DFT results

compound, space group, case, method, remark, result
TiVInC(11-20) surface, P6_3mc, 6.1 Å slab, DFT (r2SCAN), -, average nearest-neighbor distance ⟨d_NN⟩ 2.187 Å; slab thickness d between the centres of the outermost atoms 4.673 Å; minimum distance between any two atoms 1.888 Å
PdNiIn2Bi(11-20) surface, P3m1, 6.7 Å slab, DFT (r2SCAN), -, average nearest-neighbor distance ⟨d_NN⟩ 2.649 Å; slab thickness d between the centres of the outermost atoms 5.360 Å; minimum distance between any two atoms 2.519 Å
In3Al2N2P3, R3m, "(11-20) surface, 7.6 Å film", DFT (r2SCAN), -, average nearest-neighbor distance ⟨d_NN⟩ 2.179 Å; slab thickness d between the centres of the outermost atoms 6.922 Å; minimum distance between any two atoms 1.790 Å
SiGeO4, I-4, -, hybrid DFT (HSE06), doubtful: two programs disagree under PBEsol, average nearest-neighbor distance ⟨d_NN⟩ 1.636 Å; mean separation ⟨d⟩ between germanium and its 4 closest neighbors 1.728 Å
Hf8Sn, I4/mmm, "(100) surface, 4.7 Å film", DFT (PBEsol), -, average nearest-neighbor distance ⟨d_NN⟩ 2.934 Å; slab thickness d between the centres of the outermost atoms 2.934 Å; minimum distance between any two atoms 2.869 Å
Pb4SnSe5(100) surface, Immm, 8.6 Å slab, DFT (r2SCAN), -, average nearest-neighbor distance ⟨d_NN⟩ 2.818 Å; slab thickness d between the centres of the outermost atoms 6.617 Å; minimum distance between any two atoms 2.741 Å
TaCrAlC, -, "(10-10)-oriented film, thickness ≈ 8 Å, indices referred to the ordered cell, Si substituted for the outermost Al", DFT (PBEsol), -, average nearest-neighbor distance ⟨d_NN⟩ 2.125 Å; thickness excluding van der Waals radii 6.532 Å; separation between a replacement atom and the closest atom in the rest of the thin film 2.446 Å
InSbS4, P2/m, "freestanding sheet, thickness 1 layer", r²SCAN+rVV10, -, average nearest-neighbor distance ⟨d_NN⟩ 2.530 Å; thickness excluding van der Waals radii 2.990 Å; length of lattice vector a 3.660 Å; unit-cell parameter b 6.374 Å